We ran HSE06-D3(BJ)//r²SCAN+rVV10 on the reaction [C2H3O2]* + HfCpCl3 → Cl* + [C2H3O2]Hf(C5H5)Cl2 (HfCpCl3 = trichloro(cyclopentadienyl)hafnium) at a full inhibitor layer of acetic acid (bound by AcOH + OH* → C2H3O2* + H2O; 3.4 per nm²), less one molecule per cell, on amorphous SiO2 with 4.1 OH/nm² (simulation cell cross-section 1.45 nm²) (remark: not checked against measurements; one patch of a glass that a learned potential made; the slab has a lower form) and found that its reaction energy from the separated reactants to the adsorbed products is -0.75 eV and its reaction energy between isolated reactants and isolated products is 0.31 eV.

When the reaction Ru(CH2CHCH2)(CH2CHCH)* → Ru(CH2CHCH2)* + CH2CHCH* on Ru(0001) is calculated with RPBE//rev-vdW-DF2 (remark: this method puts whole depositions too far uphill), the reaction energy relative to isolated adsorbed species, without coadsorbate interactions is -0.29 eV.

We ran rev-vdW-DF2 on the decomposition of adsorbed cyclo[CH2CH2CHCHCH] to adsorbed cyclopentadiene and adsorbed H on Mo(111) (remark: not checked against measurements) and found that its reaction energy relative to isolated adsorbed species, without coadsorbate interactions is -0.29 eV.

When the reaction CH3C* → CH3* + C* on Rh(111) is calculated with RPBE//rev-vdW-DF2 (remark: not checked against measurements), the reaction energy relative to isolated adsorbed species, without coadsorbate interactions is 1.18 eV.

When the reaction SiHCl2* → SiHCl* + Cl* on Cu(111) is calculated with RPBE//rev-vdW-DF2 (remark: not checked against measurements), the reaction energy relative to isolated adsorbed species, without coadsorbate interactions is 0.17 eV.

When the reaction (CH3)2NNH2* → CH3N(CH2)NH2* + H* on Ir(111) is calculated with optB88-vdW//rev-vdW-DF2 (remark: not checked against measurements), the reaction energy relative to isolated adsorbed species, without coadsorbate interactions is -0.35 eV.

We ran optB88-vdW//rev-vdW-DF2 on Mo(CO)6* dissociation to Mo(CO)5* + CO* on Mo3Si(110)-Si (remark: this method puts whole depositions too far uphill; a bond is so stretched that an adsorbate may be little more than its pieces) and found that its reaction energy relative to isolated adsorbed species, without coadsorbate interactions is -1.93 eV.

When the reaction CH2NH* → CH2* + NH* on Si-terminated C54-TiSi2(111) is calculated with rev-vdW-DF2 (remark: not checked against measurements), the reaction energy relative to isolated adsorbed species, without coadsorbate interactions is -0.25 eV.

When the etch step (*Ge)(*Si)(*SiH)SiH + H(g) → (*Ge)(*Si)SiH2 + *SiH• (H• breaking the Si-Si dimer bond; Ge in place of one of the site's Si neighbours) on silicon (100)-(2×1) with a single hydrogen on each dimer atom (1.18 nm^2 surface supercell) is calculated with RPBE//r²SCAN+rVV10 (remark: not checked against measurements), the product energy with respect to the separated reactants is -1.09 eV.

We ran optB88-vdW//rev-vdW-DF2 on the surface reaction SiFI2* → SiI2* + F* on the Si-terminated IrSi(011) surface (axes b < a < c) (remark: not checked against measurements) and found that its reaction energy relative to isolated adsorbed species, without coadsorbate interactions is -0.57 eV.

When the reaction O-H* + MoOCl4 → O-MoOCl3* + HCl at a full inhibitor layer of acetylacetone (enol) (bound by Hacac + OH* → C5H7O2* + H2O; 3.6 per nm²) on amorphous Al2O3 with 7.2 OH/nm² (simulation cell cross-section 1.11 nm²) is calculated with optB88-vdW//r²SCAN+rVV10 (remark: not checked against measurements; a product has no bond to the surface, and might desorb; one patch of a glass that a learned potential made; the slab has a lower form), the reaction energy from the separated reactants to the adsorbed products is 0.84 eV and the reaction energy between isolated reactants and isolated products is -0.09 eV.